Computed values

[r2SCAN+rVV10 on rescaled rev-vdW-DF2 geometries] substitutional Co impurity at a lattice site 3.8 Å beneath the (100) surface of Ir (remark: the same calculation in rev-vdW-DF2 missed its lab check on pure metals; the real surface reconstructs, unlike this one): substitution energy (Co taken from ferromagnetic solid Co, Ir returned to solid Ir) = 0.17 eV
[BEEF-vdW on rescaled rev-vdW-DF2 geometries] Hf in place of one Ni atom 0.5 Å below the Ni/Si-terminated NiSi(111) surface, axes b < a < c (remark: the same calculation in rev-vdW-DF2 missed its lab check on pure metals; metastable, as a structure with a displaced host atom lies lower): substitution energy (Hf taken from solid Hf, Ni returned to ferromagnetic solid Ni) = 0.24 eV